First-principles data

A surface Co atom (bonded to 9 Co, and to C and O of the adsorbate; 0.1 Å above the adsorbate-free surface's top heavy atom) beside the adsorbed product of the step OMe* → H2C=O* + H* (earlier: OMe is adsorbed alone) on adsorbate-free Co(0001) (adsorbed at a surface density of 1.19 × 10¹⁴ per cm²) was studied in r2SCAN on r2SCAN+rVV10 geometries (remark: the product may have lower forms), where its Bader charge on Co in the ground state equals 0.12 e, its Co Bader charge (core-hole state, incl. hole charge) equals 0.00 e, its Co local magnetic moment (spin part, ground state) equals 1.52 Bohr magnetons and its Co atomic spin moment (core-hole state) equals 0.30 Bohr magnetons.